Calculated properties

Crystal, Space group, System, Theory, Remark, Result
non-crystalline In–Ga–Zn oxide with [In]:[Ga]:[Zn] = 2:1:1, -, metal with a share of the trapped electrons at interstitial H (charge -1; with two electrons trapped on metals), LAK on r2SCAN geometries, such values missed their lab check; a learned potential made the glass; some sites may ionize in a larger cell; some sites aren't minima in HSE06; most sites include a lasting rearrangement of the glass; most sites are probably less stable than at charge +1, "magnitude of the ⁷¹Ga quadrupole coupling constant C_Q, averaged over 5 sites where the metal is Ga 21.1 MHz; minimum magnitude of C_Q(⁷¹Ga) over 5 such Ga sites 15.0 MHz; highest gallium-71 quadrupolar coupling magnitude C_Q across 5 sites where the atom is gallium 35.8 MHz; 1σ scatter in the magnitude of C_Q(⁷¹Ga) over 5 sites occupied by Ga 8.4 MHz"
gaseous RhMe3⁺, -, "doublet, cation of: trimethylrhodium", ωB97X-D3(BJ), -, Rh(center)–C(ligand) distance 1.966 Å; θ_C-Rh-C 107 degrees
Si(100)-(2×1):H with one H per dimer atom, -, "etch step (*Si)2(*SiH)SiH + HCl(g) → (*Si)(*SiH)SiHCl + *SiH (HCl breaking the Si-Si back bond; biaxially strained by -2%), computational cell spanning 1.14 nm² in the surface plane", r2SCAN+rVV10, not checked against measurements, binding energy of the reactant to the surface (negative if bound) -0.15 eV; ΔE (separated reactants → product) -0.13 eV
Rh, Fm-3m, "free-standing 0.67 nm thick (110) film, 5 atomic layers, with 9.8 Cl atoms/nm² adsorbed in an ordered layer on the top face, 300 K, current along [1-10]", RPBE on rescaled r2SCAN geometries, not checked against measurements; functionals differ widely on its moments; the adsorbed atoms are so close that they probably repel and overlap, ballistic-limit G/W (chemical potential shift Δμ = -0.2 eV) 13.6 G₀/nm; ballistic-limit G/W (chemical potential shift Δμ = -0.1 eV) 13.8 G₀/nm; ballistic-limit G/W (chemical potential shift Δμ = +0.1 eV) 15.2 G₀/nm; ballistic-limit G/W (chemical potential shift Δμ = +0.2 eV) 15.2 G₀/nm
gaseous AsO2Br, -, name: bromodioxoarsenic, ωB97M-V//ωB97X-D3(BJ), not checked against measurements, vertical IP 11.78 eV; adiabatic ionization energy 11.25 eV; VEA 1.58 eV; electron affinity (adiabatic) 3.08 eV; vertical electron detachment energy of the anion 4.13 eV
single adsorbed Co atom on Co(0001) surface-alloyed with Zr to 25% of the top layer, -, -, RPBE, the added element's arrangement is assumed, "distance to the closest Co atom at the transition state for the easiest surface hop 2.15 Å; transition-state height above the clean surface's topmost atom, for the lowest-barrier hop 1.30 Å; Bader charge at the transition state for the most favourable hop -0.30 e; absolute Hirshfeld spin moment of the adatom at the saddle point of the easiest hop 1.89 μ_B"
GaN(0001)–Al2SiO5 interface structure, -, Si atom (bonded to 4 O at 1.56 to 1.73 Å; 4.8 Å into the amorphous Al2SiO5 from the interface at the N face (000-1) of GaN) in a stack, HSE06 ΔSCF, atoms' shifts narrowly missed their lab check; one small model of the interface; the frozen core made Si's shifts 12% too large in test molecules, silicon 2p binding energy minus its average over the interior of the amorphous Al2SiO5 layer -0.12 eV
N(CH3)2(ads) → CH3NCH2(ads) + H(ads) on RhAl(110) with mixed Al/Rh termination, -, -, rev-vdW-DF2, this method missed its lab check, transition-state energy relative to the adsorbed reactant 0.59 eV
alpha-Al2O3, R-3c, "Ca on Al's site next to interstitial H, charge +2, C1 symmetry, local vibrational mode: the highest of 2, mainly a stretch of O-H", HSE06 at r2SCAN's lattice, "rough, as the stretch pulls hard on its neighbours", harmonic wavenumber ν̃ 3410 1/cm
solid Al(NMe3)H3, -, "molecular crystal, SG R3m, 1 f.u./primitive cell, hypothetical structure modeled on the Ga analog", rev-vdW-DF2, this method missed its lab check on differences between like compounds; the crystal has an imaginary mode; this functional's sublimation energies depend on the pseudopotentials, sublimation energy at 0 K without ZPE 71.8 kJ/mol; ΔH_subl at T = 298 K 67.8 kJ/mol; rigid-molecule static sublimation energy (in-crystal molecular geometry) 75.0 kJ/mol; negative of the monomer deformation energy in the crystal (−E_def) -3.2 kJ/mol
CO adlayer on Si-terminated CoSi2(111), -, 1.12 nm² of surface per periodic cell, optB88-vdW//rev-vdW-DF2, "not checked against measurements; the surface itself rearranges; at best metastable in rev-vdW-DF2; a forced packing, past saturation", "adsorption energy per adsorbate averaged over the adlayer, 14.3 per square nanometre, negative if bound -0.44 eV"
antiparallel bilayer of GaS on H-MoTe2 midway between AbA BaaB and AbA CbbC stacking, -, "stacking order: bottom → top, anions: uppercase, in-plane lattices: strained to match", r2SCAN+rVV10, not checked against measurements, energy relative to AbA BaaB stacking 19.44 meV per unit cell; d_int (distance between the layers' facing atomic planes) 3.541 Å; electrostatic potential offset between vacuum plateaus (top minus bottom) 32.4 mV
amorphous In-Ga oxide (In:Ga = 1:1), -, "O atom (bonded to 3 Ga; 3.42 Å from the defect) at an O vacancy holding two H (charge +2; as one H on metal and a hydroxyl; the missing O was bonded to 1 In and 2 Ga; nearest metals Ga at 1.6 Å, In at 2.1 Å, Ga at 2.7 Å, Ga at 3.0 Å and In at 3.2 Å)", LAK on r2SCAN geometries, such values missed their lab check; a learned potential made the glass, oxygen-17 quadrupolar coupling C_Q 5.02 MHz
reaction MoCp2Cl2* + SiH3* → MoCp2Cl* + SiH3Cl* on Mo(110), -, -, harmonic transition-state theory on r2SCAN+rVV10//rev-vdW-DF2, "the same calculation in rev-vdW-DF2 missed its lab check on barriers; the barrier may be far too high, as the path may not begin at the reactant's lowest pose; only an estimate, as no saddle converged", "log10 of the site-normalized forward rate constant in s⁻¹ at unit coverages, 200 °C -4.5; log10 of the site-normalized forward rate constant in s⁻¹ at unit coverages, 300 °C -1.4; log10 of the site-normalized forward rate constant in s⁻¹ at unit coverages, 400 °C 0.9; log10 of the site-normalized backward rate constant in s⁻¹ at unit coverages, 300 °C -22.4"
"gas-phase electron–ScCl2 collision process yielding the ScCl⁺ fragment ion, a neutral Cl atom and 2 free electrons", -, -, PBE0-D3(BJ)//ωB97X-D3(BJ), not checked against measurements, minimum energy thermochemically required for the reaction at 0 K 11.39 eV
non-crystalline In–Ga–Zn oxide with [In]:[Ga]:[Zn] = 2:1:2, -, "O atom (bonded to 2 In and 2 Zn; 2.48 Å from the defect) at an O vacancy (charge +2; the missing O was bonded to 3 In; nearest metals In at 2.5 Å, In at 2.5 Å, In at 2.5 Å, In at 3.3 Å and Zn at 3.4 Å)", HSE06 on r2SCAN geometries, such values missed their lab check; a learned potential made the glass; includes a lasting rearrangement of the glass, oxygen-17 quadrupolar coupling C_Q -1.90 MHz
gaseous Mo(CH3N(CH3)NH)Cl4, -, -, ωB97M-V//ωB97X-D3(BJ), -, spin multiplicity of the ground state 2
amorphous SiO2 with 4.1 OH/nm², -, "reaction MoF6 → MoF5* + F* at a full inhibitor layer of ethanol (bound by EtOH + OH* → C2H5O* + H2O; 3.4 per nm²), less one molecule per cell,, cell footprint 1.45 nm²", rev-vdW-DF2//r2SCAN+rVV10, "not checked against measurements; a product has no bond to the surface, and might desorb; one patch of a glass that a learned potential made; the slab has a lower form", "reaction energy to the adsorbed products, relative to the separated reactants -0.74 eV"
"Pt (111) surface, no adsorbates", -, "etch step ClF3(g) → ClF (on 1 Pt) + 2 F (each on 1 Pt) (ClF3 breaking its Cl-F bond), simulation cell with a 1.07 nm² cross-section parallel to the surface", RPBE//r2SCAN+rVV10, not checked against measurements; its electronic state is in doubt, ΔE_rxn (separated reactants → product) -1.96 eV
solid Ru(C5Me5)(S2CNMe2)(CO), -, "molecular solid, P-1, 4 f.u. per primitive cell", r2SCAN+rVV10//rev-vdW-DF2, the same calculation in rev-vdW-DF2 missed its lab check on differences between like compounds, "sublimation energy at 0 K without ZPE 139.8 kJ/mol; ΔH_subl at 298 K (est., static energy less 2RT) 134.9 kJ/mol"
Cu(s), Fm-3m, etch reaction Cu(s) + CH3COOH(g) → Cu(CH3COO)(g) + 0.5 H2(g), r2SCAN+rVV10, -, "overall reaction energy, normalized per atom removed 3.20 eV"
"amorphous C96H54 (a-C:H, [H] = 36 at.%)", -, "one Ne atom, at the bottleneck of one cell, 27-membered C ring, centered 1.46 Å from the nearest atom of the unperturbed glass, shortest contact Ne–H 1.97 Å", r2SCAN+rVV10, not checked against measurements; the glass is a bond-switching model, "bottleneck energy of the easiest permeation path through the glass, relative to the permeant in vacuum 0.77 eV; activation energy for diffusion, from the most stable site to the top of the easiest path through the glass 0.85 eV; permeation-barrier zero-point correction ΔE_ZPE 0.03 eV"
gas-phase reaction MoO2Br2 + Si(OH)(OSiH3)3 → MoO2(OSi(OSiH3)3)Br + HBr, -, second reactant: a molecular model of a lone silanol; surface modeled: silica, transition-state theory with Eckart tunneling on PBE0-D3(BJ)//ωB97X-D3(BJ), not checked against measurements, base-10 logarithm of the limiting high-pressure rate constant k_∞ in cm³ molecule⁻¹ s⁻¹ at 100 °C -21.4; base-10 logarithm of the limiting high-pressure rate constant k_∞ in cm³ molecule⁻¹ s⁻¹ at 200 °C -20.6; base-10 logarithm of the limiting high-pressure rate constant k_∞ in cm³ molecule⁻¹ s⁻¹ at 300 °C -20.0; base-10 logarithm of the limiting high-pressure rate constant k_∞ in cm³ molecule⁻¹ s⁻¹ at 400 °C -19.6
Ti atom occupying the N lattice site of a freestanding h-BN single layer, -, -, r2SCAN+rVV10+SOC, the same atoms are lower as another defect; such values missed their lab check, (+1/+2) defect level above the top of the valence band -1.12 eV; vacuum-referenced (+2/+1) charge transition level -7.16 eV; (0/+1) defect level above the top of the valence band 1.33 eV; vacuum-referenced (+1/0) charge transition level -4.71 eV; (-1/0) defect level above the top of the valence band 3.82 eV; vacuum-referenced (0/-1) charge transition level -2.22 eV